DFT results

When TiVS4 (P2/m) is calculated with LDA (remark: doubtful), the largest local spin magnetic moment μ$_{spin}$ is 0.000 Bohr magnetons. When Al$_2$B$_2$P$_3$N (P3m1) is calculated with PET-OMat-S (machine-learned potential), the mean atomic volume is 13.6 A^3/atom.